According to HSE06, a Cd-on-Ga substitution in cubic IrPdCuGa (space group F-43m, No. 216) (1 in every 8 substituted) has a density of states within about 0.4 eV of the Fermi level of 0.308 states/eV per atom.
At the HSE06 level, a Zr-on-vanadium substitution in orthorhombic VCr2AlB4 (space group Pmmm, No. 47) (1 in every 4 substituted) shows a density of states within about 0.4 eV of the Fermi level of 0.219 states/eV per atom.
According to PBEsol, a neutral vacant Ga site (next to 6 Ru and 3 Sc) in hexagonal ScRuGa (space group P-62m, No. 189) (supercell size: 27 atoms) has a density of states within about 0.4 eV of the Fermi level of 0.598 states/eV per atom.
At the PBEsol level, a S-on-Se substitution in hexagonal ordered YTe0.5Se0.5 (space group P6_3/mmc, No. 194) (1 in every 8 substituted) shows a density of states within about 0.4 eV of the Fermi level of 0.345 states/eV per atom.
According to PBEsol, K2ZrTaO6 (space group Fm-3m) has a density of states within about 0.4 eV of the Fermi level of 0.481 states/eV per atom.
At the PBEsol level, an I-on-Te substitution in monoclinic Cu2HgGeSe2Te2 (space group C2, No. 5) (1 in every 8 substituted) shows a density of states within about 0.4 eV of the Fermi level of 0.172 states/eV per atom.
According to AM05, In substituting for Ge in Cu2Sb-type MnAlGe (space group P4/nmm) (1 in 8) has a density of states within about 0.4 eV of the Fermi level of 0.480 states/eV per atom, a spin polarisation near the Fermi level of -9.54 %, a net spin moment of the cell of 16.6 μB and a largest spin moment on one atom of 2.130 μB.
According to PBEsol, a Pd-on-Pt substitution (site 2 of 3) in tetragonal Pt5Zn (space group P4/mmm, No. 123) (1 in every 20 substituted) has a density of states within about 0.4 eV of the Fermi level of 1.064 states/eV per atom.
According to r2SCAN+rVV10, LiRhGa2 (space group Fm-3m) has a density of states within about 0.4 eV of the Fermi level of 0.356 states/eV per atom.
At the HSEsol level, Au2In2SnBi (space group Cm) shows a density of states within about 0.4 eV of the Fermi level of 0.358 states/eV per atom and an energy of mixing from AuInBi and AuInSn in the R-3m structure of 4.632 meV/atom.
At the LDA (VWN) level, monoclinic ZrAg4 (space group C2/m, No. 12) shows a density of states within about 0.4 eV of the Fermi level of 0.446 states/eV per atom.
According to SCAN+rVV10, an Au-on-Pt substitution in a sheet of PtPdTe3S (1 in every 4 substituted) has a density of states within about 0.4 eV of the Fermi level of 0.432 states/eV per atom.
According to rMS-RPBEl, a Pt-on-Zr substitution (6-fold site) in hexagonal zirconium monoxide (1 in every 27 substituted) has a density of states within about 0.4 eV of the Fermi level of 0.224 states/eV per atom.
According to HISS, orthorhombic Sr5Tl3 (space group Fmmm, No. 69) has a density of states within about 0.4 eV of the Fermi level of 0.802 states/eV per atom.
At the PBEsol level, a Hf-on-Zr substitution in tetragonal Zr2PdNi3In2 (space group P-4m2, No. 115) (1 in every 8 substituted) shows a density of states within about 0.4 eV of the Fermi level of 0.693 states/eV per atom.
At the optPBE-vdW level, a neutral vacant Fe site (next to 4 Fe, 7 Ni and 1 Pt) in orthorhombic Fe6PtNi5 (space group Cmmm, No. 65) (supercell size: 36 atoms) shows a density of states within about 0.4 eV of the Fermi level of 0.880 states/eV per atom, a spin polarisation near the Fermi level of -42.62 %, a net spin moment of the cell of 56.01 μB and a largest spin moment on one atom of 2.815 μB.